First-principles data

When a free-standing rhombohedral (R3) HfO₂(111) slab with 5 cation layers (indexed on a 5.1 × 5.1 × 5.1 Å cell, with 2 × (O replaced by 2 F) on each face per 44 Å² cell, faces named by its polarization as cut) is calculated with r2SCAN+rVV10 (remark: not checked against measurements; the film left that phase as it relaxed, and what it became depends on the search; rough, as the bare film leaves this phase), the reaction energy relative to the bare film per O replaced by 2 F, consuming HF and releasing H₂O (negative if favorable) is -2.277 eV. We ran DFT (r2SCAN) on an La atom occupying an Ti site in amorphous Ti₃₅Al₁₅N₅₀ (mean over sites) (remark: not checked against measurements; a learned potential made the glass) and found that its substitution energy relative to bulk La and bulk Ti is 1.30 eV. We ran HISS on a Ga vacancy near the interface of SiO₂ on the polar faces of GaN (3.9 Å into the GaN from interface 2, the N face, (000-1), of GaN against SiO2, at a site bonded to 4 N, Fermi level at the VBM of GaN, against α-Ga) (remark: one site in one model; the defect moves or rebonds away from this site; not converged with the cell's size; an unsure charge correction; a hybrid's energy for a metal is a doubtful reference; not checked against measurements) and found that its formation energy, charge state +4 is 3.37 eV and its formation energy, charge state +3 is 3.89 eV. We ran LAK on r2SCAN geometries on an O atom (bonded to 1 Ga and 2 Zn; 1.69 Å from the defect) at interstitial H (charge -1; as a hydroxyl; nearest metals Zn at 2.6 Å, Ga at 2.6 Å, Zn at 2.7 Å, Zn at 2.8 Å and Ga at 2.9 Å) in Ga-Zn-O in the amorphous phase (Ga:Zn at. ratio 1:1) (remark: such values missed their lab check; a learned potential made the glass; metals trap two of the electrons; the sign means little, as η is near 1) and found that its oxygen-17 quadrupolar coupling C_Q is -3.04 MHz. We ran HSE06 on r2SCAN+rVV10 geometries on a bilayer of GaSe-type In2SSe (S-In-In-Se from the bottom) in AbbA CaaC stacking (sites lettered from the bottom, anions in capitals) (remark: not checked against measurements) and found that its VBM energy at 0.19 of the way from Γ to K, with the vacuum level above the slab set to zero is -6.243 eV, its VBM weight on layer 1 from the bottom is 59 %, its VBM weight on layer 2 from the bottom is 41 %, its CBM energy at the Γ point referenced to the top-surface vacuum level is -4.200 eV, its wavefunction weight on layer 1 from the bottom at the conduction band edge E_c is 38 % and its wavefunction weight on layer 2 from the bottom at the conduction band edge E_c is 62 %. We ran optB88-vdW on rev-vdW-DF2 geometries on an ordered monolayer of the thiol C11H24OS (R-SH → RS* + H*, R = 11-hydroxyundecyl, H* on a surface anion) on uncoated GaN(101̄0) substrate (4.06 molecules per nm², 2 per cell) (remark: not checked against measurements) and found that its ΔE_rxn per molecule (vs uncoated surface + gas, negative if favourable) is -4.15 eV. When O-vacancy defect near the interface of an amorphous La₂O₃ film on amorphous HfO₂ (5.2 Å into the amorphous HfO2 from interface 2, at a site bonded to 3 Hf) is calculated with hybrid DFT (HSE06) (remark: one site in one model), the net magnetic moment (spin only) in charge state -2 is 2 Bohr magnetons, the shortest Hf···Hf separation across the vacancy, charge state -2 is 3.07 Å and the peak single-atom spin from Hirshfeld population analysis, on Hf, in the -2 charge state is 0.53 Bohr magnetons. We ran DFT (PBEsol) on polar orthorhombic (Pca21) HfO2 with Al on 6.25% of the cation sites and Mo on 3.12% of the cation sites (stress-free, one quasi-random Hf29Al2MoO64 cell, single domain, axis 1 the long one and 3 along the polarization as counted from fluorite) (remark: not checked against measurements) and found that its effective piezoelectric coefficient d33,f of a clamped film along c is -4.65 pm/V. When H₃PO₄-induced Mo–N bond rupture in the oxidized molybdenum nitride surface model MoO₂(OH)-NHMoO₂OH under aqueous conditions (3 further explicit waters, etchant at 1 mol/L, an alternative to the lowest path found, a path on which the metal first binds the new group) is calculated with ωB97M-V/SMD//B3LYP-D4 (remark: this method missed its lab check; rough, as a constrained structure stands in for a saddle; the metal has fewer neighbors than in many solids, so may react far more easily than its film; the metal may hold too few waters; ωB97M-V's barriers on metals are below measured ones; forms with a further bridge, which can be much lower, were left out), the activation free energy at 25 °C (largest rise from the reactants or any earlier minimum) is 21.0 kJ mol⁻¹. When the point defect Pt_Al in sapphire (Al₂O₃) (charge 0, spin 1/2, about C1 symmetry, nucleus: O with 3 Al at 1.86 to 2.04 Å and 1 Pt at 2.03 Å, 2.03 Å from the atom with the most spin) is calculated with hybrid DFT (HSE06), the p-orbital spin population in the atom's PAW sphere is 0.015 electrons. We ran DFT (r2SCAN) on the (C_S–P_S) defect complex in 2H-MoS₂ (P6₃/mmc) (2H polytype, at the measured lattice, charge -1) (remark: such values missed their lab check, which had only other elements) and found that its initial-state contribution to the Mo 3d XPS binding-energy shift from the pristine crystal, averaged over 3 atoms 1.9 Å from the defect centre is -0.86 eV, its initial-state contribution to the S 2p XPS binding-energy shift from the pristine crystal, averaged over 6 atoms 3.4 Å from the defect centre is -0.48 eV and its initial-state contribution to the S 2p XPS binding-energy shift from the pristine crystal, averaged over 5 atoms 3.7 Å from the defect centre is -0.44 eV. When the point defect Ni_Ti in anatase (TiO₂) (net spin 1 μB at charge +1 and 0 μB at charge 0) is calculated with hybrid DFT (HSE06) (remark: the same atoms are lower as another defect; a lower electronic state was found; the host also self-traps holes; from an extrapolated curve; such barriers missed their lab check, and real ones can be far lower), the hole capture barrier E_b (classical, CCD, initial charge state q = 0) is 0.04 eV and the activation barrier for capture of a hole at charge 0, Marcus model is 0.04 eV. When a Mo atom (in Cl3HMoO2; bonded to 2 O and 3 Cl, and to O of the surface) of the adsorbed product of the step O-MoCl4* + H2O2 → O-MoCl3(OOH)* + HCl (earlier: MoCl5 binds at O-H and loses Cl as HCl) on α-cristobalite SiO2(101) with 4.9 single silanols per nm² (coverage 0.61 per nm²) is calculated with HSE06 ΔSCF on r2SCAN+rVV10 geometries (remark: its lab check passed, but had no case like this; its calibration, in a metal, may not carry over; the product may have lower forms; about the mean of a spin-split line; functionals disagree widely; less sure for a transition metal in a compound), the Mo 3d5/2 core ionization energy (relative to the vacuum level of the surface with no adsorbate, calibrated using one experimental peak) is 239.10 eV. We ran transition-state theory on r2SCAN+rVV10 on the reaction AsH3(g) → AsH2* + H* (dissociative adsorption; AsH2 goes to the Ga atom and H to the As atom) at two bonded surface atoms (bare Ga and bare As) on clean GaAs(110) surface under −3.0% in-plane strain (1.27 nm² cell) (remark: this method missed its lab check on barriers) and found that its log10 r (r in s⁻¹ per free site), from the gas phase at 1 Torr and 400 °C is -1.6, its log10 r (r in s⁻¹ per free site), from the gas phase at 1 Torr and 550 °C is -0.8, its log10 r (r in s⁻¹ per free site), from the gas phase at 1 Torr and 700 °C is -0.1, its log10[k(400 °C)/s⁻¹], starting from the adsorbed state is 4.4, its log10[k(550 °C)/s⁻¹], starting from the adsorbed state is 5.9 and its log10[k(700 °C)/s⁻¹], starting from the adsorbed state is 7.0. When the TiN/o-HfO₂/TiN stack in short circuit ((001)-oriented Pca2_1 film, Ti-terminated (111) electrodes) (8 cation planes thick, rock-salt TiN strained to fit the film, abrupt single-domain model, polarization counted from cubic fluorite, with 1 O removed for each outermost cation at its top interface, polarized toward the top interface) is calculated with LDA on r2SCAN+rVV10 geometries (remark: the same calculation in HSE06 missed its lab check; electrons in the film probably pin an interface's barrier), the electron Schottky barrier height with polarization pointing away from the interface is 0.82 eV, the electron Schottky barrier height with polarization pointing toward the interface is 0.31 eV, the hole SBH at the interface on the tail side of the polarization vector is 3.44 eV and the p-type SBH (polarization into the interface) is 3.95 eV. When an O vacancy with added F near the interface of orthorhombic HfO2(100) on amorphous SiO2 (0.7 Å into the orthorhombic HfO2 from interface 1) is calculated with DFT (r2SCAN) (remark: one site in one model; a lower state of another sort isn't counted; not checked against measurements), the binding energy (positive if bound) relative to a free F atom (Fermi level at the VBM of orthorhombic HfO2) is 3.65 eV and the binding energy (positive if bound) relative to a free F atom (Fermi level at mid-gap of orthorhombic HfO2) is 6.09 eV. When gaseous IrCp(C4H6) (name: (butadiene)(cyclopentadienyl)iridium) is calculated with binary-encounter-Bethe (BEB) theory on G0W0 levels//ωB97X-D3(BJ) (remark: not checked against measurements), the total electron-impact ionization cross section at 8 eV is 0.178 Å², the total electron-impact ionization cross section at 10 eV is 1.67 Å², the total electron-impact ionization cross section at 12 eV is 3.73 Å², the total electron-impact ionization cross section at 15 eV is 7.47 Å², the total electron-impact ionization cross section at 20 eV is 14.1 Å² and the total electron-impact ionization cross section at 30 eV is 23.3 Å². When the point defect Pt_Zn in MgZnO₂ (Pmc2₁) (an ordered alloy) is calculated with hybrid DFT (HSE06), the highest stable charge q is 2 e. When an N atom (in C6H18N3V; bonded to 2 C and V; one of 3 alike) of the adsorbed product of the step Si-H* + V(NMe2)4 → Si-V(NMe2)3* + HNMe2 on Si(100)-(2×1):H with H–Si–Si–H dimers (coverage 0.85 per nm²) is calculated with r2SCAN+rVV10 (remark: the product may have lower forms), the length of the shortest nitrogen–carbon bond is 1.44 Å, the longest N–C bond is 1.45 Å, the nitrogen–vanadium bond length is 1.85 Å and the vertical offset Δz from the highest non-H atom of the pre-adsorption surface is 3.1 Å. We ran r2SCAN on HSE06 geometries on the (Zn_Al–Hᵢ) defect complex in wurtzite AlN (charge +1, spin 1/2, about Cs symmetry, nucleus: Zn with 1 H at 1.85 Å, 3 N at 1.89 to 2.04 Å and 2 Al at 2.62 to 2.63 Å, part of the defect, 2.04 Å from the atom with the most spin) and found that its eQV_zz/h (⁶⁷Zn) is -43.9 MHz and its Voronoi atomic spin population ρ is 0.062 electrons. When a C atom (bonded to 1 C at 1.64 Å and 3 Si at 1.90 to 1.94 Å; 1.7 Å from the defect's centre; 1.3 Å into the 4H-SiC from the interface at the Si face (0001) of 4H-SiC) at a regular C-C bond with added F (charge -1; 0.2 Å into the 4H-SiC from the interface at the Si face (0001) of 4H-SiC) in a stack of SiO₂/4H-SiC (polar faces, model 4) is calculated with PBEsol ΔSCF on HSE06 geometries (remark: atoms' shifts narrowly missed their lab check; one small model of the interface; the passivant doesn't stay bonded at the defect), the C 1s CLS vs. the mean BE inside defect-free 4H-SiC is 0.28 eV, the initial-state contribution to the C 1s core-level shift relative to the mean line position inside defect-free 4H-SiC is 0.16 eV and the C 1s CLS, final-state part (ref. mean line inside defect-free 4H-SiC) is 0.12 eV. When gaseous Si(OMe)3(O2CH) (name: (formato)trimethoxysilane) is calculated with binary-encounter-Bethe (BEB) theory on G0W0 levels//ωB97X-D3(BJ) (remark: not checked against measurements), the k_ion (Maxwellian electrons, k_BT = 2 eV) is 2.5e-16 m³/s, the k_ion (Maxwellian electrons, k_BT = 3 eV) is 2.6e-15 m³/s, the k_ion (Maxwellian electrons, k_BT = 5 eV) is 2e-14 m³/s and the k_ion (Maxwellian electrons, k_BT = 10 eV) is 1.2e-13 m³/s. When an N atom (in C8H25N4Zr; bonded to H, 2 C and Zr) of reacted Zr(NMe2)4 (turned into C8H25N4Zr (with H from the slab, on O)) on β-Si3N4(0001) with 6.0 OH and 6.0 NH per nm² (coverage 0.67 per nm²) is calculated with HSE06 ΔSCF on r2SCAN+rVV10 geometries (remark: its lab check passed, but had no case like this; the surface is metastable, as it has a lower form; other products may be lower), the N 1s core ionization energy (relative to the vacuum level of the surface with no adsorbate, calibrated using one experimental peak) is 405.95 eV and the N 1s binding energy shift relative to the substrate peak is 3.05 eV. When the fragmentation of surface-bound SiI₂N(C(CH₃)(NCH(CH₃)₂))(CH(CH₃)₂) into the adsorbates N,N'-diisopropylacetamidinate and SiI₂ on the cobalt/silicon-terminated (110) face of CoSi₂ (iPr-amd: N,N'-diisopropylacetamidinate) is calculated with harmonic transition-state theory on r2SCAN+rVV10//rev-vdW-DF2 (remark: the same calculation in rev-vdW-DF2 missed its lab check on barriers; an adsorbate has partly split; further bonds break past the saddle), the log10 of the reverse rate constant in s⁻¹ at 300 °C, per site at unit coverages is 2.2. When zinc blende Zn0.67Mg0.33O with Ca on 8.33% of the cation sites (stress-free, one quasi-random Zn28Mg16Ca4O48 cell) is calculated with HSE06 on r2SCAN+rVV10 geometries (remark: this method missed its lab check), the calculated energy gap (counting any defect levels) is 3.39 eV. When an O atom (bonded to 1 In and 2 Ga; 3.63 Å from the defect) at interstitial H (charge -1; as a hydroxyl; nearest metals Ga at 2.6 Å, In at 2.7 Å, Ga at 2.8 Å, Ga at 2.9 Å and Ga at 3.2 Å) in In-Ga-O in the amorphous phase (In:Ga at. ratio 1:5) is calculated with DFT (r2SCAN) (remark: such values missed their lab check; a learned potential made the glass; metals trap two of the electrons, and in HSE06 such forms are almost never as stable as charge +1; includes a lasting rearrangement of the glass), the oxygen-17 quadrupolar coupling C_Q is 5.57 MHz and the quadrupole asymmetry parameter η is 0.16. When an O atom (neighbours Ga at 1.80 Å (which has 4 O), Ga at 1.91 Å (5 O), In at 2.08 Å (5 O)) in amorphous indium gallium zinc oxide with an atomic ratio of In:Ga:Zn = 4:1:1 (defect-free, quenched sample 6) is calculated with DFT (r2SCAN) (remark: not checked against measurements; a learned potential made the glass), the initial-state O 1s core-level shift (CLS) from the mean O binding energy in the defect-free film is 0.11 eV. When the elementary step (CH₃)₃CNH* → CH₃C(CH₃)NH* + CH₃* on HfN(100) with mixed Hf/N termination is calculated with harmonic transition-state theory on r2SCAN+rVV10//rev-vdW-DF2 (remark: the same calculation in rev-vdW-DF2 missed its lab check on barriers), the log10 k_fwd (s⁻¹) at 200 °C is -1.5, the log10 k_fwd (s⁻¹) at 300 °C is 1.1, the log10 k_fwd (s⁻¹) at 400 °C is 2.9 and the log10 of the reverse rate constant in s⁻¹ at 300 °C, per site at unit coverages is -3.5. When the gas-phase dissociation Ti(NMe2)3(OSiH3) → Ti(NMe2)3 + SiH3O is calculated with ωB97M-V//ωB97X-D3(BJ) (remark: not checked against measurements), the bond dissociation energy D_0 is 5.24 eV. When an O atom (of a hydroxyl; neighbours Ga at 1.96 Å (which has 5 O), Ga at 2.22 Å (5 O), In at 2.29 Å (4 O); H at 0.972 Å; 0.97 Å from the defect) at interstitial H (charge -1; as a hydroxyl; nearest metals Ga at 2.5 Å, Ga at 2.5 Å, Ga at 2.8 Å, In at 2.8 Å and In at 3.0 Å) in amorphous In-Ga-Zn oxide (In:Ga:Zn = 1:2:1) is calculated with LAK ΔSCF on r2SCAN geometries (remark: a learned potential made the glass; it may ionize in a larger cell; metals trap two of the electrons, and in HSE06 such forms are almost never as stable as charge +1; includes a lasting rearrangement of the glass; without the cell's charged background, about 0.2 eV higher per unit of positive charge), the O 1s core-level shift (CLS) from the mean O binding energy in the pristine film is 1.78 eV. We ran G0W0@ωB97X-D3(BJ)//ωB97X-D3(BJ) on gaseous Ga(O2CH)3 (name: tris(formato)gallium) (remark: not checked against measurements) and found that its binding energy of occupied level 2 counted down from the HOMO, degenerate levels counted once is 12.2 eV, its binding energy of occupied level 3 counted down from the HOMO, degenerate levels counted once is 12.5 eV, its binding energy of occupied level 4 counted down from the HOMO, degenerate levels counted once is 12.8 eV, its binding energy of occupied level 5 counted down from the HOMO, degenerate levels counted once is 15.3 eV, its binding energy of occupied level 6 counted down from the HOMO, degenerate levels counted once is 15.6 eV and its binding energy of occupied level 7 counted down from the HOMO, degenerate levels counted once is 16.1 eV. When the (N_O–W_In) defect complex in bixbyite In₂O₃ (Ia3̄) (in its lowest form at each charge) is calculated with DFT (r2SCAN) (remark: not checked against measurements), the lowest eigenvalue of the elastic dipole tensor in charge state +2, with the Fermi level at the VBM (positive for lattice expansion) is -2.4 eV, the elastic dipole P_mid (intermediate eigenvalue, positive for outward expansion of the crystal), charge +2, E_F = VBM is -2.1 eV and the maximum eigenvalue of the elastic dipole tensor P_ij for q = +2 and E_F = E_VBM (positive = expansive) is 0.4 eV.